First-principles data

Within ωB97X-D3(BJ), gaseous AlH2(OSiH3)⁺ (doublet, cation of: dihydrido(siloxo)aluminium) is found to have a max Hirshfeld ρ_spin (one lone H on the central Al) of 0.40 and a Hirshfeld spin population on the siloxo ligand of 0.41.